trigonal MgCd<sub>3</sub>Hg<sub>2</sub>Te<sub>6</sub> (space group P3m1, trigonal), uniaxial strain ∥ [1-100]: +1.2% by r2SCAN+D4 => calculated E<sub>g</sub> (direct) 0.431 eV
rosiaite-type calcium metaantimonate, (0001) biaxial strain, ε = -1.5% by rev-vdW-DF2 => calculated E<sub>g</sub> (direct) 3.289 eV
tetragonal CuAgSO<sub>4</sub> (space group I-4, tetragonal) by r²SCAN => hole effective mass (harmonic mean over directions) 2.477 mₑ
monoclinic tungsten diphosphide (space group C2/m, monoclinic), uniaxial strain ∥ [100]: -1.5% by PBEsol => density of electronic states g(E) within roughly 0.2 eV on either side of the Fermi level 0.266 states/eV per atom, energy difference ΔE with respect to the unstrained lattice 4.223 meV/atom, axial stress under uniaxial loading (tensile positive) -6.359 GPa
ZrTiMoPd (space group F-43m) by PET-MAD-S 1.6 (machine-learned potential) => bulk modulus K 146 GPa
rhombohedral Ge<sub>3</sub>Si<sub>2</sub> (space group R-3m, rhombohedral), (0001) biaxial strain, ε = +3% by HSE06 => calculated E<sub>g</sub> (direct) 0.645 eV, energy difference ΔE with respect to the unstrained lattice 23.28 meV/atom, mean biaxial stress (tension positive) 5.422 GPa
cubic Ba<sub>4</sub>O<sub>3</sub>F (space group Pm-3m, cubic) by PBEsol => volume per atom 20.4 A^3/atom
orthorhombic LiGaSeS (space group I2<sub>1</sub>2<sub>1</sub>2<sub>1</sub>, orthorhombic), (001) biaxial strain, ε = +0.75% by r²SCAN => static dielectric constant ε<sub>0</sub> 7.8
tetragonal In<sub>5</sub>As<sub>4</sub>Sb (space group I-4, tetragonal), +2.4% shear, axes [001] and [110] by PET-OMat-S (machine-learned potential) (remark: without LO-TO splitting) => highest phonon wavenumber at q = 0 (without LO–TO splitting) 205 cm-1
orthorhombic CaZnGa<sub>2</sub>Al (space group F222, orthorhombic) by PBEsol => density of electronic states g(E) within roughly 0.4 eV on either side of the Fermi level 0.222 states/eV per atom, highest phonon frequency at q = 0 for the cell used in the calculation 293.4 cm-1
tetragonal Sr<sub>2</sub>CaRuS<sub>6</sub> (space group I4/m, tetragonal) by SevenNet-0 (machine-learned potential) => shear modulus (VRH average) 15.77 GPa, polycrystalline Young's modulus (Hill) 43.55 GPa, c<sub>11</sub> 88.18 GPa, c<sub>12</sub> 71.59 GPa, c<sub>13</sub> 34.50 GPa, c<sub>33</sub> 95.16 GPa
TiSn2S6 (space group C2/m) by r2SCAN+D3(BJ) (remark: doubtful) => electron effective mass 0.99 mₑ
monoclinic BaAs<sub>2</sub> (space group P2<sub>1</sub>/m, monoclinic) by MACE-MPA-0 (machine-learned potential) (remark: doubtful: it relaxed to a cell whose proportions differ from the given one's by over 8%; without LO-TO splitting) => highest phonon wavenumber at q = 0 (without LO–TO splitting) 191 cm-1
tetragonal LiAgAl<sub>2</sub>Te<sub>4</sub> (space group I-4, tetragonal) by LDA => bulk modulus K 42 GPa
Ti3Ru2Ir (space group P4/mmm) by r²SCAN => ΔH<sub>f</sub> -0.87 eV per atom
tetragonal PtCu<sub>2</sub>Ga (space group P4/mmm, tetragonal) by SCAN => volume per atom 12.9 A^3/atom